half-Heusler NiZrGe [F-43m] (type: ZrBeSi) was studied in derived from the RPA on a second structure type (on r²SCAN's orbitals), where its absolute RPA energy difference from the ZrBeSi-type form equals 113 meV per atom.